Formula, Space group, Case, Method, Average distance between In and its 3 nearest neighbours [Å], Average distance between Al and its 3 nearest neighbours [Å]
monoclinic Ga2InAlN2As2, "Pc, #7", 2 + 2 superlattice, PBE, 2.393, 1.996